Q: What does HSE06 give for YAsO3 (space group R3m) (on the lattice of InAsO3)?
A: The theoretical band gap is 5.6 eV.

Q: What does r²SCAN give for intermetallic Mg2Rh3In (space group Cmmm) (-1.5% uniaxial strain along [100])?
A: The lattice constant a is 4.351 Å, the lattice constant b is 13.27 Å, the lattice constant c is 3.166 Å, the density is 8.576 g/cm³, the mean distance to the nearest neighbour is 2.690 Å and the shortest distance from Rh to its first shell of neighbours is 2.690 Å.